compound; space group; functional; result
FeCs4O3; P-1; r2SCAN+rVV10; formation energy from the elements -1.44 eV per atom
NbTe2Br6; P-1; DFT-r2SCAN; net spin moment 0.00 μB per atom
ThMn2BaO6; P4/mmm; DFT-r2SCAN; volume per atom 12.1 Å^3/atom
Cs3CoO5; P-1; r2SCAN+U; volume per atom 22.3 Å^3/atom
NiTiAs; P63mc; DFT-r2SCAN; formation energy from the elements -0.72 eV per atom
YbBa2Cl6; P-3m1; DFT-HSE06; calculated smallest direct band-gap energy E_g,dir 3.52 eV
YBa2AsO6; Fm-3m; DFT-HSE06; calculated smallest direct band-gap energy E_g,dir 5.42 eV
CsBr2F; Cm; r2SCAN+rVV10; volume per atom 34.8 Å^3/atom
Ni4Li3F18; P1; r2SCAN+U; volume per atom 10.3 Å^3/atom
indium oxyfluoride (InOF); Fddd; DFT-PBE; formation energy from the elements -1.98 eV per atom
MgSrSe2; R-3m; r2SCANh; calculated band gap E_g 3.35 eV
RhGeTe; P21/c; DFT-r2SCAN; "ρ 8.34 g cm⁻³; cohesive energy per atom 4.38 eV per atom"